Simulation summary

## (0 1 0)-oriented AgGa4Al3 surface (C2/m, #12), 5.8 Å film
DFT-HSE06 results
remark: doubtful: it includes the strain energy of another functional's geometry
surface formation energy: 0.63 J/m²